Formula & Symmetry & Functional & E$_{form}$ [eV atom⁻¹] \\
\hline
Br6 In1 Li2 Sc1 & C2/m & r2SCAN+rVV10 & -1.6 \\
N8 Na4 Si5 & Pba2 & r²SCAN & -1.0 \\
Cr1 O6 Os1 Sr2 & P4/mcc & r2SCAN+U & -2.4 \\
Rh1 Zn1 & Pm-3m & r2SCAN+rVV10 & -0.4 \\
Ag1 At2 Fr1 & P4/nmm & r²SCAN & -0.9 \\
chalcopyrite MgSnAs2 & I-42d & PBE & -0.3 \\
Nb$_6$Ni$_7$ mu phase & - & PBE & -0.2 \\
Al5 Mn8 Ta3 & P4/mmm & r²SCAN & -0.2 \\
Ca2 N1 Np1 Sn1 & P4/mmm & r²SCAN & -1.0 \\
Lu1 O3 Pr1 & Cmcm & r²SCAN & -3.7 \\
Cr1 Na1 O8 Ti3 & Cm & r2SCAN+U & -3.0 \\
AgAu3 & Pmmn & r²SCAN & 0.0 \\
B1 Li3 O3 & R3m & r²SCAN & -2.4 \\
Na1 S2 V1 & Cm & r2SCAN+rVV10 & -1.3 \\
In2 K1 Pt1 & Cmcm & r²SCAN & -0.5 \\
MgZr2N2Se2 & R-3m & r²SCAN & -1.8 \\
Hf1 Ni2 O4 & Fd-3m & r2SCAN+U & -2.2 \\
Co1 Hf1 N1 & P4/nmm & r²SCAN & -1.3 \\
Bi5 Cs7 Sb6 & R-3m & r2SCAN+rVV10 & -0.4 \\
Co6 Hf1 & P-6m2 & r²SCAN & -0.1 \\
Cd1 I3 Li1 & P3m1 & vdW-DF3-opt2 & -0.8 \\
WMnFeB2 & Cmmm & r²SCAN & -0.3 \\
Al1 Sc1 & Fd-3m & PBE & -0.1 \\
Ag2 Mn3 O8 & C2 & r2SCAN+U & -1.3 \\